Calculated properties

| Formula | Space group | System | Functional | Remark | Result |
|---|---|---|---|---|---|
| GaN(0001) (0.75 ML NH2 and 0.25 ML NH3 filling the Ga top sites) + 5.7 HF adsorbed per nm² | - | 1.05 nm² cell | r2SCAN+rVV10 | the polar slab has an unscreened field | pre-modification mean Bader charge of surface Ga that becomes bonded to 1 added F 1.68 e; Q_Bader (mean, after modification) of surface Ga bonded to 1 added F 1.78 e; mean Ga–N back-bond length before modification, for back bonds that stay intact, surface Ga bonded to 1 of the added F 1.944 Å; dbb(Ga–N), mean over intact back bonds, after modification, surface Ga bonded to 1 added F 1.929 Å |
| the reaction SiH3CH3* → CH3* + SiH3* on Si-terminated tetragonal MoSi2(112) precovered with 19.4 Mo per nm² | - | 1.24 nm² cell | rev-vdW-DF2 | - | d(C–Si) at the transition state for the bond being cleaved 2.16 Å; ν‡ (magnitude of the imaginary frequency, fixed slab) 246 1/cm; total net Bader charge of the adsorbed species in the TS geometry -0.80 e; ZPE(TS) − ZPE(reactant state) -0.09 eV |
| loss of one N atom from adsorbed HCN to the Ir(111) surface, leaving CH* and N*, at a nitrogen precoverage of 3.9 atoms per nm² | - | 1.03 nm² cell | optB88-vdW//rev-vdW-DF2 | the same calculation in rev-vdW-DF2 missed its lab check on clean surfaces' barriers; the barrier may be too high, as the path starts above the reactants' lowest state; the layer rearranges into a higher form than its reference, and a lower one may exist | transition-state energy relative to the adsorbed reactant 1.49 eV; reverse activation barrier from the separately adsorbed products 1.62 eV; transition-state energy relative to that on the clean surface, both referenced to the gas phase 0.79 eV |
| bare (010) β-Ga2O3 | - | N atom (in C4H12N2Si; bonded to 2 C and Si, and to Ga of the surface) of reacted SiH(NMe2)3 (split into C4H12N2Si (on Ga and O), H (on Ga) and C2H6N (on Ga)), coverage 0.73 per nm² | r2SCAN on r2SCAN+rVV10 geometries | the surface is metastable, as it has a lower form; other products may be lower | Bader atomic charge q(N) in the electronic ground state -1.47 e; Bader charge of N with the core hole (hole charge included) -1.31 e; core-hole-induced increase in the adsorbate's Bader electron count (overestimates CT) 0.26 |
| p(2×2) buckled-dimer reconstruction of clean Ge(100) | - | band of the N-C stretch of CH2 bonded to C and N (2 modes per cell) at the reacting site after the step Hf(NEtMe)4 → Hf(NEtMe)3* + NEtMe*, 1.3 nm² cell | r2SCAN+rVV10 | the product may have lower forms | harmonic wavenumber of the lowest mode in the band 843 1/cm; upper end of the band's harmonic frequency range 849 1/cm |
| zinc blende AlN with B on 4.17% of the cation sites and Gd on 4.17% of the cation sites | - | stress-free, one quasi-random Al44B2Gd2N48 cell | HSE06 on r2SCAN+rVV10 geometries | this method missed its lab check; 4f levels left out | computed energy band gap (counting any defect levels) 4.1 eV |
| Si-substituted GaSb (F-43m, Ga-site dopant fraction 6.25%, dopant concentration 1.1×10²¹ cm⁻³) | - | periodic array of neutral dopants, at the undoped r2SCAN+rVV10 lattice, no spin-orbit coupling | DFT (r2SCAN) | not checked against measurements; the sampled k-points may miss some valleys | EF − EC 0.680 eV |
| amorphous GaZnO_x (Ga/Zn = 1/5) | - | Zn atom (neighbours O at 1.95, 2.05, 2.12 and 2.42 Å; H at 1.74 Å; nearest metal Ga at 2.96 Å; 1.74 Å from the defect) at an O vacancy with one H 2.3 Å away (charge -1; as H on metal; the missing O was bonded to 2 Ga and 1 Zn; the metals nearest to the vacant site are Ga at 1.6 Å, Ga at 1.8 Å, Zn at 2.5 Å, Zn at 2.9 Å and Zn at 3.3 Å) | r2SCAN ΔSCF | not checked against measurements; a learned potential made the glass; metals trap two of the electrons, and in HSE06 such forms are almost never as stable as charge +1; without the cell's charged background, about 0.2 eV higher per unit of positive charge | zinc 2p core-level binding energy minus its mean value in the film without defects 0.00 eV |
| Zn2SiO4 in the amorphous state | - | reaction Zn-O + H2 → Zn-H + H-O of one molecule with one Zn-O bond, at one 1.87 Å bond picked as typical, with the attacked Zn bonded to 4 O, and the leaving O to 1 Si and 2 Zn at angles of 111° and 127° to the bond | r2SCAN+rVV10 | this method missed its lab check on reaction energies; a learned potential made the glass; the search is unsure in glasses with a metal; reducing the cations instead may be far more favourable | reaction free energy ΔG (T = 25 °C, p = 1 bar for each gas) 1.96 eV; reaction free energy ΔG (T = 400 °C, p = 1 bar for each gas) 2.45 eV; reaction free energy ΔG (T = 900 °C, p = 1 bar for each gas) 3.11 eV |
| Ta4N5 | I4/m | dissolved La, rich limits set by the pure elements or spontaneous vacancies, ignoring other compounds | optB86b-vdW on r2SCAN geometries | not checked against measurements; this route is in doubt | equilibrium Ea for interstitial diffusion from the ground-state site, Ta-rich 5.19 eV; equilibrium Ea for interstitial diffusion from the ground-state site, N-rich 7.60 eV |
| hexagonal La2O3 | P-3m1 | (F_O + Hf_La) complex, in its lowest form at each charge | DFT (r2SCAN) | not checked against measurements | relaxation volume for q = +2, EF at the VBM -5.8 Å^3; relaxation volume for q = +2, EF at the CBM -5.2 Å^3; ∂E^f/∂ε_biax, (001) plane, tensile ε > 0, q = +2, EF = VBM 124 meV/%; minimum ∂E_form/∂ε over orientations, uniaxial tension along [100] with lateral relaxation, charge state +2, Fermi level at Ev 6 meV/%; max. dE_f/dε over orientations (uniaxial stress ∥ [100], tensile ε > 0, q = +2, EF = E_VBM) 60 meV/% |
| the reaction Ru(acac)3* → Ru(acac)2* + acac* on Ru(10-15) precovered with 5.9 CO per nm² | - | 1.69 nm² cell, acac: acetylacetonate | RPBE//rev-vdW-DF2 | the reactant is unbound in this method, so this means little | transition-state energy relative to the adsorbed reactant 0.18 eV |
| an O vacancy near the interface of amorphous Al2O3 on ZnO(11-20) | - | 1.7 Å into the amorphous Al2O3 from interface 1, total charge 0, reaction: the O vacancy + H2 → 2 H on its cations | HISS | one path at one site in one model; the products have a lower arrangement; not checked against measurements | final-state energy, EFS, with the bare neutral site and H2 in the gas phase as the energy zero -0.25 eV |
| bare Pd(111) slab | - | C atom (bonded to 3 H and N; one of 6 alike) of intact adsorbed HfCp(NMe2)3, coverage 0.95 per nm² | r2SCAN ΔSCF on r2SCAN+rVV10 geometries | its lab check passed, but had no case like this | EB(C 1s) (EF = 0, calibrated to one experimental line) 285.36 eV |
| Al2MgO4 | Fd-3m | spinel structure, in tension along [100], other stresses relaxed | RPBE | past the first instability in r2SCAN | true stress at 17.5% tensile strain 19.0 GPa; true stress at 20% tensile strain 19.4 GPa; true stress at 22.5% tensile strain 19.3 GPa; true stress at 25% tensile strain 18.9 GPa |
| Si2N2O | Cmc21 | Mn_Si, charge -2, spin 5/2, about C1 symmetry, nucleus: Si with 1 O at 1.64 Å and 3 N at 1.64 to 1.75 Å, 3.0 Å from the atom with the most spin | r2SCAN on HSE06 geometries | the isotropic part lacks core polarization | ²⁹Si Fermi contact term -4.31 MHz; ²⁹Si anisotropic HFCC A_aniso (A∥ = A_iso + 2A_aniso) -0.52 MHz |
| amorphous In-Ga-Zn oxide (In:Ga:Zn = 2:1:3) | - | O atom (bonded to 3 In and 1 Zn; 2.72 Å from the defect) at an O vacancy (charge +2; the missing O was bonded to 2 In and 2 Zn; nearest metals In at 2.3 Å, In at 2.6 Å, Zn at 2.7 Å, Zn at 3.0 Å and Zn at 3.1 Å) | DFT (r2SCAN) | not checked against measurements; a learned potential made the glass; without the cell's charged background, about 0.2 eV higher per unit of positive charge; with the core hole its sign may differ | O 1s XPS binding energy shift (initial-state approximation) referenced to the mean of all O sites in the defect-free film -0.11 eV; initial-state O 1s core-level binding energy shift relative to the same atom in the defect-free structure 0.05 eV |
| Ga-site vacancy close to the Al2SiO5/GaN(0001) interface | - | 0.8 Å into the GaN from interface 1, the Ga face, (0001), of GaN against Al2SiO5, at a site bonded to 3 N + 1 O | hybrid DFT (HSE06) | one site in one model; the defect moves or rebonds away from this site; this method missed its lab check | A_iso(14N) of the atom with the highest spin population, q = +4 36.1 MHz |
| Ta3N5 in the amorphous state | - | reaction Ta-N + H2 → Ta-H + H-N of one molecule with one Ta-N bond, at one 2.2 Å bond picked for a low transition state and for a low product, with the attacked Ta bonded to 6 N, and the leaving N to 3 Ta at angles of 94° and 172° to the bond | rev-vdW-DF2 on r2SCAN+rVV10 geometries | barely checked against measurements; a learned potential made the glass; probably about 0.2 eV too low, to judge by coupled cluster on molecules; the search is unsure in glasses with a metal; the attacked bond doesn't fully break | transition state energy ETS (referenced to the free gas and pristine glass) 0.78 eV; ETS − E(lowest state of the molecule beside the bond) 0.21 eV |
| CH4 adsorbed on hydroxylated α-quartz SiO2(10-10) (7.6 vicinal SiOH nm⁻²) | - | coverage 0.76 per nm², intact | r2SCAN+rVV10 | - | net QTAIM charge of the adsorbate 0.01 e; adsorption-induced change in vacuum level, ΔE_vac -0.05 eV |
| amorphous InZnO_x (In/Zn = 5/1) | - | O atom (neighbours In at 2.05 Å (which has 4 O), In at 2.15 Å (5 O), In at 2.25 Å (5 O), In at 2.38 Å (6 O); 2.63 Å from the defect) at an O vacancy (charge +2; the missing O was bonded to 2 In and 2 Zn; nearest metals Zn at 2.3 Å, In at 2.4 Å, In at 2.4 Å, Zn at 2.7 Å and In at 3.8 Å) | DFT (r2SCAN) | not checked against measurements; a learned potential made the glass; without the cell's charged background, about 0.2 eV higher per unit of positive charge; with the core hole its sign may differ | O 1s XPS binding energy shift (initial-state approximation) referenced to the mean of all O sites in the defect-free film 0.79 eV; initial-state O 1s core-level binding energy shift relative to the same atom in the defect-free structure 0.91 eV |
| C on O's site in a stack of monoclinic HfO2(001) between TiN(111) electrodes | - | 1.4 Å from the electrode's outer plane at interface 1, at a site bonded to 2 Hf + 1 Ti, 6.3×10¹³ per cm² | DFT (PBEsol) | one site in one model; the defect moves or rebonds away from this site; the oxide holds a little charge at the Fermi level; only its sign was checked against measurements | electron barrier shift (positive for an increase in effective work function) -0.03 eV |
| ordered In0.5Ga0.5As | - | recoiling As atom, CuAu-ordered zinc blende structure, bonded to 2 Ga and 2 In, 144-atom cell at 0 K, kicked along [1 -0.47 -0.69], 56° from pointing at a bonded neighbour, on a line that passes 1.2 Å from the In atom 4.8 Å ahead, one trajectory after a recoil of 13.1 eV | r2SCAN molecular dynamics | - | PKA displacement at t = 6.9 fs 0.40 Å; PKA displacement at t = 8.88 fs 0.51 Å; PKA displacement at t = 12.93 fs 0.73 Å; PKA displacement at t = 19.25 fs 1.07 Å; PKA displacement at t = 28.09 fs 1.51 Å; PKA displacement at t = 39.73 fs 2.06 Å |
| amorphous GaZnO_x (Ga/Zn = 2/1) | - | Zn atom (bonded to 4 O; 3.54 Å from the defect) at an O vacancy (charge +2; the missing O was bonded to 2 Ga and 1 Zn; nearest metals Ga at 2.3 Å, Zn at 2.3 Å, Ga at 2.4 Å, Ga at 3.1 Å and Ga at 3.4 Å) | DFT (r2SCAN) | such values missed their lab check; a learned potential made the glass | nuclear quadrupole coupling constant C_Q of ⁶⁷Zn -22.2 MHz; asymmetry parameter of the nuclear quadrupole interaction 0.33 |